* Zr3N2 (R-3c), (0001) surface, 10.4 Å film: r2SCAN+rVV10 (remark: doubtful: it includes the strain energy of another functional's geometry) surface energy per unit area 2.85 J/m²